Computed values

1. Sn2Te5 (space group C2/m), (010) surface, 10.7 Å film: WC (remark: doubtful: it includes the strain energy of another functional's geometry) surface energy σ 0.39 J/m²